DFT results

r2SCAN+rVV10 predicts that Bi2YNa3 [P-3m1, No. 164] has a hole effective mass in the heaviest direction of 1.06 m₀, a vertical energy spacing from the valence band edge to the next band below of 0.60 eV, a closest approach in energy of the next band to the lowest conduction band in the vicinity of the CBM of 0.52 eV, a minimum VB1–VB2 splitting over states near the VBM of 0.35 eV, a mean effective mass m* of the heavier charge carrier of 0.56 m₀ and a contrast between electron and hole directions of 66.0.
r2SCAN+rVV10 gives GaInS3 [R3m, No. 160] a hole effective mass in the heaviest direction of 18.73 m₀, a vertical energy spacing from the valence band edge to the next band below of 0.21 eV, a closest approach in energy of the next band to the lowest conduction band in the vicinity of the CBM of 2.11 eV, a minimum VB1–VB2 splitting over states near the VBM of 0.00 eV, an absolute CBM offset between spin channels of 0.00 eV and an energy separation between the VBM and the opposite-spin valence band edge of 0.00 eV.
r²SCAN gives LiBeSb [F-43m] a hole effective mass in the heaviest direction of 0.24 m₀, a vertical energy spacing from the valence band edge to the next band below of 0.00 eV, a closest approach in energy of the next band to the lowest conduction band in the vicinity of the CBM of 0.90 eV and a minimum VB1–VB2 splitting over states near the VBM of 0.00 eV.
r2SCAN+rVV10 gives chromium silicon telluride (CrSiTe3) [R-3, No. 148] a hole effective mass in the heaviest direction of 12.01 m₀, a vertical energy spacing from the valence band edge to the next band below of 0.00 eV, a closest approach in energy of the next band to the lowest conduction band in the vicinity of the CBM of 0.44 eV and a minimum VB1–VB2 splitting over states near the VBM of 0.00 eV.
r²SCAN predicts that LiSnN [P63mc] has a hole effective mass in the heaviest direction of 2.40 m₀, a vertical energy spacing from the valence band edge to the next band below of 1.21 eV, a closest approach in energy of the next band to the lowest conduction band in the vicinity of the CBM of 0.73 eV and a minimum VB1–VB2 splitting over states near the VBM of 0.65 eV.
r2SCAN+rVV10 predicts that Sn2SiS4 [P2/c, No. 13] has a hole effective mass in the heaviest direction of 14.68 m₀, a vertical energy spacing from the valence band edge to the next band below of 0.68 eV, a closest approach in energy of the next band to the lowest conduction band in the vicinity of the CBM of 0.37 eV, a minimum VB1–VB2 splitting over states near the VBM of 0.29 eV and an average in-plane mh* of 0.19 m₀.
r²SCAN predicts that CdNaAs [Pca21, No. 29] has a hole effective mass in the heaviest direction of 1.05 m₀, a vertical energy spacing from the valence band edge to the next band below of 0.26 eV, a closest approach in energy of the next band to the lowest conduction band in the vicinity of the CBM of 0.48 eV, a minimum VB1–VB2 splitting over states near the VBM of 0.17 eV and a mean effective mass m* of the heavier charge carrier of 0.56 m₀.
r2SCAN+rVV10 gives NbSe2S2 [P-1, No. 2] a hole effective mass in the heaviest direction of 5.52 m₀, a vertical energy spacing from the valence band edge to the next band below of 1.56 eV, a closest approach in energy of the next band to the lowest conduction band in the vicinity of the CBM of 0.58 eV, a minimum VB1–VB2 splitting over states near the VBM of 1.20 eV, an absolute CBM offset between spin channels of 0.00 eV and an energy separation between the VBM and the opposite-spin valence band edge of 0.00 eV.
r2SCAN+rVV10 predicts that Ba2SiP4 [I-42d] has a hole effective mass in the heaviest direction of 0.97 m₀, a vertical energy spacing from the valence band edge to the next band below of 0.00 eV, a closest approach in energy of the next band to the lowest conduction band in the vicinity of the CBM of 0.39 eV, a minimum VB1–VB2 splitting over states near the VBM of 0.00 eV and a complexity factor Nv*K* for holes of 2.6.
r²SCAN gives cadmium cyanamide (CdCN2) [R-3m, No. 166] a hole effective mass in the heaviest direction of 1.14 m₀, a vertical energy spacing from the valence band edge to the next band below of 2.65 eV, a smallest vertical energy difference between the electron band and the next band near the CB edge of 3.39 eV and a minimum VB1–VB2 splitting over states near the VBM of 0.00 eV.
r2SCAN+rVV10 predicts that MgCa2SrSi2 [Pmc21, No. 26] has a hole effective mass in the heaviest direction of 1.76 m₀, a vertical energy spacing from the valence band edge to the next band below of 0.23 eV, a closest approach in energy of the next band to the lowest conduction band in the vicinity of the CBM of 0.37 eV, a minimum VB1–VB2 splitting over states near the VBM of 0.13 eV, a mean effective mass m* of the heavier charge carrier of 0.47 m₀ and a contrast between electron and hole directions of 27.6.
r²SCAN gives tin niobate (SnNb2O6) [C2/c, No. 15] a hole effective mass in the heaviest direction of 5.33 m₀, a vertical energy spacing from the valence band edge to the next band below of 1.21 eV, a closest approach in energy of the next band to the lowest conduction band in the vicinity of the CBM of 0.09 eV, a minimum VB1–VB2 splitting over states near the VBM of 1.00 eV, an absolute CBM offset between spin channels of 0.00 eV and an energy separation between the VBM and the opposite-spin valence band edge of 0.00 eV.
r²SCAN gives MgZnSi2O6 [C2/c] a hole effective mass in the heaviest direction of 11.38 m₀, a vertical energy spacing from the valence band edge to the next band below of 0.39 eV, a closest approach in energy of the next band to the lowest conduction band in the vicinity of the CBM of 3.22 eV, a minimum VB1–VB2 splitting over states near the VBM of 0.09 eV, an absolute CBM offset between spin channels of 0.00 eV and an energy separation between the VBM and the opposite-spin valence band edge of 0.00 eV.
r²SCAN predicts that LuBr3 [R-3] has a hole effective mass in the heaviest direction of 3.51 m₀, a hole density-of-states effective mass of 2.20 m₀, a vertical energy spacing from the valence band edge to the next band below of 0.14 eV and a minimum VB1–VB2 splitting over states near the VBM of 0.05 eV.
r²SCAN predicts that GaBaSbO [R3m, No. 160] has a hole effective mass in the heaviest direction of 6.66 m₀, a vertical energy spacing from the valence band edge to the next band below of 0.00 eV, a closest approach in energy of the next band to the lowest conduction band in the vicinity of the CBM of 2.33 eV, a minimum VB1–VB2 splitting over states near the VBM of 0.00 eV, an absolute CBM offset between spin channels of 0.00 eV and an energy separation between the VBM and the opposite-spin valence band edge of 0.00 eV.
r2SCAN+rVV10 gives Sn2LiRbO3 [R-3c, No. 167] a hole effective mass in the heaviest direction of 0.93 m₀, a vertical energy spacing from the valence band edge to the next band below of 1.19 eV, a closest approach in energy of the next band to the lowest conduction band in the vicinity of the CBM of 0.00 eV and a minimum VB1–VB2 splitting over states near the VBM of 0.76 eV.
r²SCAN gives spinel tin nitride [Fd-3m, No. 227] a hole effective mass in the heaviest direction of 2.33 m₀, a vertical energy spacing from the valence band edge to the next band below of 0.00 eV, a closest approach in energy of the next band to the lowest conduction band in the vicinity of the CBM of 1.26 eV and a minimum VB1–VB2 splitting over states near the VBM of 0.00 eV.
r²SCAN predicts that ZnMn2As2 [Cm, No. 8] (remark: or more) has a hole effective mass in the heaviest direction of 50 m₀.
r²SCAN gives cuprite-type silver oxide a hole effective mass in the heaviest direction of 1.132 m₀ and a smallest direct gap between the top two valence bands near the band edge of 0.00 eV.
r²SCAN gives PbSnB2O6 [R-3, No. 148] a hole effective mass in the heaviest direction of 2.35 m₀, a vertical energy spacing from the valence band edge to the next band below of 0.98 eV, a closest approach in energy of the next band to the lowest conduction band in the vicinity of the CBM of 1.59 eV and a minimum VB1–VB2 splitting over states near the VBM of 0.62 eV.
r2SCAN+rVV10 gives Ca4GeS5 [P21/m, No. 11] (remark: or more) a hole effective mass in the heaviest direction of 50 m₀.
r2SCAN+rVV10 predicts that PbCs2GeBr6 [Fm-3m, No. 225] has a hole effective mass in the heaviest direction of 0.12 m₀, a vertical energy spacing from the valence band edge to the next band below of 2.11 eV, a closest approach in energy of the next band to the lowest conduction band in the vicinity of the CBM of 0.00 eV and a minimum VB1–VB2 splitting over states near the VBM of 2.02 eV.
r2SCAN+rVV10 predicts that BiAu2K [P4/nmm, No. 129] has a hole effective mass in the heaviest direction of 2.36 m₀, a vertical energy spacing from the valence band edge to the next band below of 0.34 eV, a closest approach in energy of the next band to the lowest conduction band in the vicinity of the CBM of 1.03 eV, a minimum VB1–VB2 splitting over states near the VBM of 0.06 eV, a mean effective mass m* of the heavier charge carrier of 0.99 m₀ and a contrast between electron and hole directions of 2.5.
r²SCAN gives scheelite-type silver perrhenate a hole effective mass in the heaviest direction of 49.26 m₀, a vertical energy spacing from the valence band edge to the next band below of 0.20 eV, a closest approach in energy of the next band to the lowest conduction band in the vicinity of the CBM of 0.16 eV, a minimum VB1–VB2 splitting over states near the VBM of 0.00 eV, a mean effective mass m* of the heavier charge carrier of 3.65 m₀ and a ratio of the larger to the smaller of the average electron and hole effective masses of 2.91.
r²SCAN predicts that selenium disulfide (SeS2) [P-3m1, No. 164] has a hole effective mass in the heaviest direction of 0.88 m₀, a vertical energy spacing from the valence band edge to the next band below of 0.90 eV, a closest approach in energy of the next band to the lowest conduction band in the vicinity of the CBM of 0.55 eV, a minimum VB1–VB2 splitting over states near the VBM of 0.74 eV and a mean in-plane me* (r²SCAN) of 0.13 m₀.
r²SCAN gives rock-salt strontium telluride [Fm-3m, No. 225] a hole effective mass in the heaviest direction of 0.677 m₀ and a vertical energy spacing from the valence band edge to the next band below of 0.00 eV.
r2SCAN+rVV10 gives Cd3LaTlSe5 [P3m1, No. 156] a hole effective mass in the heaviest direction of 2.41 m₀, a vertical energy spacing from the valence band edge to the next band below of 0.38 eV, a closest approach in energy of the next band to the lowest conduction band in the vicinity of the CBM of 0.49 eV, a minimum VB1–VB2 splitting over states near the VBM of 0.24 eV, an absolute CBM offset between spin channels of 0.00 eV and an energy separation between the VBM and the opposite-spin valence band edge of 0.00 eV.
r2SCAN+rVV10 predicts that MnBiTe2I [R3m, No. 160] has a hole effective mass in the heaviest direction of 4.41 m₀, a vertical energy spacing from the valence band edge to the next band below of 0.18 eV, a closest approach in energy of the next band to the lowest conduction band in the vicinity of the CBM of 0.08 eV and a minimum VB1–VB2 splitting over states near the VBM of 0.03 eV.
r²SCAN predicts that aluminum tantalate (AlTaO4) [P2/c, No. 13] has a hole effective mass in the heaviest direction of 3.60 m₀, a vertical energy spacing from the valence band edge to the next band below of 0.04 eV, a closest approach in energy of the next band to the lowest conduction band in the vicinity of the CBM of 0.00 eV, a minimum VB1–VB2 splitting over states near the VBM of 0.00 eV, a mean effective mass m* of the heavier charge carrier of 2.03 m₀ and a ratio of the larger to the smaller of the average electron and hole effective masses of 1.51.
r2SCAN+rVV10 predicts that Hg2GeSe4 [I-4] has a hole effective mass in the heaviest direction of 0.68 m₀, a vertical energy spacing from the valence band edge to the next band below of 0.00 eV, a closest approach in energy of the next band to the lowest conduction band in the vicinity of the CBM of 1.51 eV, a minimum VB1–VB2 splitting over states near the VBM of 0.00 eV and a mean effective mass m* of the heavier charge carrier of 0.67 m₀.
r²SCAN predicts that lithium antimonate (LiSbO3) [Pnna, No. 52] has a hole effective mass in the heaviest direction of 8.60 m₀, a vertical energy spacing from the valence band edge to the next band below of 0.32 eV, a closest approach in energy of the next band to the lowest conduction band in the vicinity of the CBM of 1.91 eV, a minimum VB1–VB2 splitting over states near the VBM of 0.14 eV, an absolute CBM offset between spin channels of 0.00 eV and an energy separation between the VBM and the opposite-spin valence band edge of 0.00 eV.
a calculation of effective masses (r2SCAN on HSE06's structure, without spin-orbit coupling) gives PdAg2O2 [Immm, No. 71] (remark: or more) a hole effective mass in the heaviest direction of 50 m₀.